Simulation summary

Formula	System	Theory	Remark	Shortest Zn-W bond length between adsorbate and surface [Å]
Et2Zn on a clean W(110) surface	molecular adsorption, coverage 0.88 nm⁻²	rev-vdW-DF2	at best metastable, as a reacted form is lower in r2SCAN+rVV10	2.60